When an Ar interstitial defect in titanium trialuminide (I4/mmm, tetragonal) (Ar takes a site of Al and pushes that atom out, under 1 bar of Ar, if no compound forms) is calculated with RPBE on rescaled r²SCAN geometries (remark: not checked against measurements; the lowest interstitial has a host atom off its site, which may take a high barrier to reach; in the undisturbed crystal it would dissolve less, bind to vacancies much more strongly and perhaps move faster), the log10 of the argon solubility (atoms per host atom) at 100 °C is -119.3, the log10 of the argon solubility (atoms per host atom) at 400 °C is -68.9 and the log10 of the argon solubility (atoms per host atom) at 800 °C is -45.5.